cubic calcium oxide in Pm-3m by DFT (r2SCAN) -> Bader partial charge averaged over Ca sites 1.51 e, Bader partial charge averaged over O sites -1.51 e
La3RuC3 in Cmcm by DFT (r2SCAN) -> mean ε2 over 800–2500 nm (interband only, no Drude term) 20
ErRh4B4 in P42/nmc by DFT (r2SCAN) -> unscreened Drude plasma frequency ħω_p 3.74 eV, minimum Drude plasma frequency over polarization directions 3.27 eV, lowest bulk plasmon energy 17.96 eV, localised surface plasmon Q factor (−ε1/ε2) for 633 nm light 0.03, αs (opaque sample) 44 %, T_lum (film thickness 10 nm) 24 %
orthorhombic LaPd2Sn in Pnma by DFT (r2SCAN) -> Bader partial charge averaged over La sites 1.57 e, Bader partial charge averaged over Pd sites -0.84 e, Bader partial charge averaged over Sn sites 0.11 e
monoclinic Rb3Mg2US6 in C2/m by r2SCAN+rVV10 -> calculated minimum direct energy gap 1.52 eV, calculated band gap including spin-orbit coupling 1.30 eV
tetragonal ordered CaMg0.5Zn0.5 in P4/mmm by DFT (r2SCAN) -> ε1 at 633 nm -3.5, imaginary part of the dielectric function at 633 nm 10
rhombohedral RhPd2Au in R-3m by DFT (r2SCAN) -> net magnetic moment μ 0.50 μB per atom
monoclinic barium pentafluoroaluminate in P2_1/c by DFT (r2SCAN) -> calculated electronic band gap 8.34 eV
tetragonal Sc6Ga2CO in P4/mmm by DFT (r2SCAN) -> ε1 at 633 nm 7.7, imaginary part of the dielectric function at 633 nm 22
cubic Fr3IrH6 in Fm-3m by hybrid DFT (HSE06) -> calculated electronic band gap 4.03 eV
orthorhombic chromium arsenate in Cmmm by hybrid DFT (HSE06) -> calculated minimum direct energy gap 3.30 eV
tetragonal Y3Cu4B4C3 in I4/mmm by DFT (r2SCAN) -> C11 249 GPa, C12 116 GPa, C13 85.6 GPa, C33 282 GPa, C44 62.1 GPa, C66 127 GPa